Ni₄Co₄Si₃Ge (space group Pm) was studied in HSE06, where its calculated bandgap equals 0.00 eV.

A (010)-oriented surface of BaAuSbSe₃ (space group P2₁/m) (film 6.1 angstroms in thickness) was studied in HSE06, where its calculated bandgap equals 1.63 eV.

A (100)-oriented surface of LaNiSiN (space group P4/nmm) (film 5.7 angstroms in thickness) was studied in optB86b-vdW, where its calculated bandgap equals 0.00 eV.

A (110)-oriented surface of KTlCl₂ (space group Fm3̄m) (film 5.3 angstroms in thickness) was studied in LDA, where its calculated bandgap equals 3.82 eV.

stannite Cu2HgGeS4 (space group I-42m) was studied in HSE12, where its calculated bandgap equals 1.48 eV. As measured, Cu2HgGeS4 (high-temperature orthorhombic, Pmn21) has a band gap of 1.6 eV.

Within HSE06+D3(BJ), NbTeS (space group Cm) is found to have a calculated bandgap of 0.00 eV.

Within HISS, a (100)-oriented surface of SrAgTeF (space group P4/nmm) (film 8.6 angstroms in thickness) is found to have a calculated bandgap of 1.75 eV.

A (100)-oriented surface of MnNi₅ (space group Cmmm) (film 5.2 angstroms in thickness) was studied in vdW-DF2, where its calculated bandgap equals 0.00 eV.

Within HSE06, TiPdIn (space group P6̄2m) is found to have a calculated bandgap of 0.00 eV.

A (112̄0)-oriented surface of Cd₂STe (space group R3m) (film 6.5 angstroms in thickness) was studied in PBEsol, where its calculated bandgap equals 1.52 eV.

A (101)-oriented surface of RuRh₄Al₅ (space group P4/mmm) (film 11.7 angstroms in thickness) was studied in HSE06, where its calculated bandgap equals 0.00 eV.

Within TM, CoNiSi (space group Pnma) is found to have a calculated bandgap of 0.00 eV.